SOGGA predicts that Ag2CdSnTeS2Se (#8) (ε_[010] = +2.4%, uniaxial) has a V/N of 26 Å^3/atom.

DFT-r2SCAN predicts that Rh8Cu (#139) has a D(E) averaged from about 0.2 eV below to about 0.2 eV above E_F of 1.643 states/eV per atom.

r2SCAN+rVV10 predicts that ZrPd2Sb (#194) (lattice parameters set to ZrNi2Sb values) has a computed band gap of 0.0 eV.

DFT-r2SCAN predicts that Pb3P2Se6 (#147) has a m_h* (harmonic average over directions) of 0.323 m₀.

DFT-PBEsol predicts that Sn2Te3 (#1) (under biaxial strain of +0.5% in the (001) plane) has a V/N of 31 Å^3/atom.

PET-OMat-S (machine-learned potential) gives Ir5CoAl4 (P4/mmm) a heat of formation of -0.7 eV atom⁻¹.

MGGAC gives MoRuCo (#38) a D(E) averaged from about 0.2 eV below to about 0.2 eV above E_F of 0.903 states/eV per atom.

DFT-PBEsol gives Aurivillius-phase barium bismuth tantalate (#139) a heat of formation of -2.5 eV atom⁻¹.

PBEsol+DMFT gives BaCaNi2Si2 (#99) a maximum long-time d-shell magnetic moment in the paramagnetic phase of 0.056 Bohr magnetons, a highest instantaneous on-site magnetic moment of the d electrons of 0.969 Bohr magnetons and a QP mass enhancement of 1.105.

r2SCAN+D3(BJ) predicts that C6FI2N3O6 (#5) has a m_h* (harmonic average over directions) of 4.367 m₀.

PET-OMat-S+D3(BJ) (machine-learned potential) gives Cd2SnGeP4 (#39) a bulk modulus K of 64 GPa.

DFT-r2SCAN gives BiO2 (bismuth tetroxide) (#136) (Imma symmetry before relaxation) a D(E) averaged from about 0.4 eV below to about 0.4 eV above E_F of 0.340 states/eV per atom and an E − E_rutile of -1.37 meV/atom.

HSE12s predicts that NbCo3B2 (#191) has a V/N of 9 Å^3/atom.

DFT-HSE06 gives NaCuIn2Se4 (Fmm2) an onset energy of strong light absorption (abs. coeff. 10/μm) of 2.271 eV, a power reflection coefficient at 589 nm of 23.49 %, a refractive index at a wavelength of 589 nm of 2.826, an optical constant k at λ = 589 nm of 0.368, a refractive index at a wavelength of 193 nm of 2.327 and an optical constant k at λ = 193 nm of 1.585.

DFT-PBEsol predicts that In5GaP2As4 (#99) has a V/N of 21 Å^3/atom.

DFT-r2SCAN gives COS (carbon oxysulfide) (#160) (remark: doubtful: it includes the strain energy of another functional's geometry) a heat of formation of -0.6 eV atom⁻¹.